Computed values

At the r2SCAN on r2SCAN+rVV10 geometries level, WSe$_2$ (2H polytype, P63/mmc) containing 5.0×10²⁰ V atoms per cm³ on 3.12% of its W lattice sites (bulk layered compound, periodic impurities in the neutral charge state, lattice vectors from r2SCAN+rVV10 before doping, SOC off) (remark: not checked against measurements) shows an energy of the conduction valley at 0.25 of the way from K to H relative to the band edge (undoped host) of 0.255 eV, a change on doping in the energy of the conduction valley at 0.25 of the way from K to H relative to the band edge of -0.025 eV, a depth of the valence valley at K below the valence band edge (undoped host) of 0.225 eV and a change on doping in the depth of the valence valley at K below the valence band edge of -0.039 eV. According to r2SCAN on r2SCAN+rVV10 geometries, WS$_2$ (2H polytype, P63/mmc) containing 7.7×10²⁰ Ta atoms per cm³ on 4.17% of its W lattice sites (bulk layered compound, periodic impurities in the neutral charge state, lattice vectors from r2SCAN+rVV10 before doping, SOC off) (remark: not checked against measurements) has an energy of the conduction valley at 0.25 of the way from K to H relative to the band edge (undoped host) of 0.168 eV and a change on doping in the energy of the conduction valley at 0.25 of the way from K to H relative to the band edge of 0.026 eV. At the r2SCAN on r2SCAN+rVV10 geometries level, WSe$_2$ (2H polytype, P63/mmc) containing 5.0×10²⁰ As atoms per cm³ on 1.56% of its Se lattice sites (bulk layered compound, periodic impurities in the neutral charge state, lattice vectors from r2SCAN+rVV10 before doping, SOC off) (remark: not checked against measurements) shows an energy of the conduction valley at 0.25 of the way from K to H relative to the band edge (undoped host) of 0.255 eV, a change on doping in the energy of the conduction valley at 0.25 of the way from K to H relative to the band edge of -0.004 eV, a depth of the valence valley at K below the valence band edge (undoped host) of 0.225 eV and a change on doping in the depth of the valence valley at K below the valence band edge of -0.024 eV. At the TASK on r2SCAN+rVV10 geometries level, WSe$_2$ (2H polytype, P63/mmc) containing 6.7×10²⁰ Nb atoms per cm³ on 4.17% of its W lattice sites (bulk layered compound, periodic impurities in the neutral charge state, lattice vectors from r2SCAN+rVV10 before doping, SOC off) (remark: not checked against measurements) shows an energy of the conduction valley at 0.25 of the way from K to H relative to the band edge (undoped host) of 0.096 eV, a change on doping in the energy of the conduction valley at 0.25 of the way from K to H relative to the band edge of 0.027 eV, a depth of the valence valley at K below the valence band edge (undoped host) of 0.222 eV and a change on doping in the depth of the valence valley at K below the valence band edge of -0.041 eV. According to r2SCAN on r2SCAN+rVV10 geometries, substitutionally doped 2H-WS$_2$ (P63/mmc, P on S, site fraction 6.25%, N_P = 2.3×10²¹ cm⁻³) (bulk layered compound, periodic impurities in the neutral charge state, lattice vectors from r2SCAN+rVV10 before doping, SOC off) (remark: not checked against measurements) has an energy of the conduction valley at 0.25 of the way from K to H relative to the band edge (undoped host) of 0.168 eV and a change on doping in the energy of the conduction valley at 0.25 of the way from K to H relative to the band edge of 0.014 eV. According to r2SCAN on r2SCAN+rVV10 geometries, substitutionally doped 2H-WSe$_2$ (P63/mmc, As on Se, site fraction 6.25%, N_As = 2.0×10²¹ cm⁻³) (bulk layered compound, periodic impurities in the neutral charge state, lattice vectors from r2SCAN+rVV10 before doping, SOC off) (remark: not checked against measurements) has an energy of the conduction valley at 0.25 of the way from K to H relative to the band edge (undoped host) of 0.255 eV, a change on doping in the energy of the conduction valley at 0.25 of the way from K to H relative to the band edge of -0.012 eV, a depth of the valence valley at K below the valence band edge (undoped host) of 0.225 eV and a change on doping in the depth of the valence valley at K below the valence band edge of 0.110 eV. According to r2SCAN on r2SCAN+rVV10 geometries, WSe$_2$ (2H polytype, P63/mmc) containing 6.7×10²⁰ As atoms per cm³ on 2.08% of its Se lattice sites (bulk layered compound, periodic impurities in the neutral charge state, lattice vectors from r2SCAN+rVV10 before doping, SOC off) (remark: not checked against measurements) has an energy of the conduction valley at 0.25 of the way from K to H relative to the band edge (undoped host) of 0.255 eV, a change on doping in the energy of the conduction valley at 0.25 of the way from K to H relative to the band edge of -0.005 eV, a depth of the valence valley at K below the valence band edge (undoped host) of 0.225 eV and a change on doping in the depth of the valence valley at K below the valence band edge of -0.019 eV.